Within r²SCAN+rVV10, the etch step (*O)2Si(CH3)2 + HF(g) + HF(g) → (*O)SiF(CH3)2 + *OH + HF(g) (HF breaking the Si-O back bond, with a second HF as the proton's relay) on a-SiO₂ with Si-CH₃ species at an areal density of 4.1 nm⁻² (at the Si that starts bonded to O at 1.64, O at 1.65, C at 1.84 and C at 1.85 Å, whose 1.65 Å bond breaks, 1.45 nm² cell) (remark: not checked against measurements; one patch of a glass that a learned potential made; one site of one small amorphous model) is found to have a total adsorption energy of the two co-adsorbed reactants (negative for exothermic adsorption) of -0.96 eV and a reaction energy from separated reactants to separated products at the most favorable site found of -1.26 eV.